DFT results

Formula; System; Functional; Remark; Relative energy of substitutional N, referenced to the most stable N state there [eV]; ΔE(N_i) relative to the most stable N state there [eV]
N diffusion in bulk Mo; -; RPBE; the same calculation in r2SCAN missed its lab check; 0.87; 0.00
in-plane N diffusion at the Ir(111)/TiN(111) coincidence interface (Ti-terminated TiN); near-coincidence 16:13 cell, rotated through 13.9°, TiN layer under 0.8% and 0.8% in-plane strain; GGA-PBEsol; "the same calculation in r2SCAN missed its lab check; an idealized interface"; 1.14; 0.00